Calculated properties

| compound | system | theory | average nearest-neighbor distance ⟨d_NN⟩ [Å] | shortest Li–X distance (X in the first shell) [Å] | longest Li–neighbour distance in the first coordination sphere [Å] |
|---|---|---|---|---|---|
| wurtz-stannite Li2CdSnS4 | (010) in-plane biaxial strain of +3%, no out-of-plane cell relaxation | r²SCAN | 2.455 | 2.483 | 2.530 |